According to GFN1-xTB (tight binding), orthorhombic AlB₇N₄P₄ in Pmm2 has a lowest optical phonon at the zone centre (negative if imaginary) of -261.6 cm⁻¹. According to PET-OMat-S (machine-learned potential), monoclinic Si₃N₂P₂ in P2₁/m has a lowest optical phonon at the zone centre (negative if imaginary) of 99.41 cm⁻¹. At the DFT (r2SCAN) level, orthorhombic TiAl (titanium monoaluminide) in Cmmm shows a lowest optical phonon at the zone centre (negative if imaginary) of 278.4 cm⁻¹. At the PET-OMat-S (machine-learned potential) level, trigonal Ge₇C in P3m1 shows a lowest optical phonon at the zone centre (negative if imaginary) of 50.29 cm⁻¹. At the DFT (PBE) level, rhombohedral ZnAl in R3̄m (in the CdAl lattice) shows a lowest optical phonon at the zone centre (negative if imaginary) of 33.71 cm⁻¹. Experimentally, unstrained KN3 (I4/mcm) has an electronic permittivity of 2.3 and a size of the birefringence of 0.14 (at 589 nm, approximate value). At the DFT (PBEsol) level, tetragonal KN₃ (potassium azide) in P4/mmm (in the RbN₃ lattice) shows a lowest optical phonon at the zone centre (negative if imaginary) of 67.35 cm⁻¹, a mean electronic relative permittivity of 2.340, a long-wavelength refractive index (mean over directions) of 1.530 and a birefringence (extraordinary less ordinary index) of 0.394. According to DFT (PBE), CSi3 in R3m has a lowest optical phonon at the zone centre (negative if imaginary) of 149.9 cm⁻¹. According to DFT (PBEsol), hexagonal ordered CuSe₀.₅Te₀.₅ in P6̄m2 ([0001] axis strained uniaxially by -1.6%) has a lowest optical phonon at the zone centre (negative if imaginary) of 84.64 cm⁻¹. According to vdW-DF-cx, BN in P-6m2 has a lowest optical phonon at the zone centre (negative if imaginary) of 52.66 cm⁻¹. At the optB88-vdW level, Al2AsSb in P3m1 shows a lowest optical phonon at the zone centre (negative if imaginary) of 55.35 cm⁻¹. According to PET-MAD-S 1.6 (machine-learned potential), tetragonal TaNbO₅ in I4mm has a lowest optical phonon at the zone centre (negative if imaginary) of -183.4 cm⁻¹. According to DFT (PBE), orthorhombic AlCu in Pmmn (biaxial ε_∥ = +2.4%, (010) plane) has a lowest optical phonon at the zone centre (negative if imaginary) of 120.0 cm⁻¹.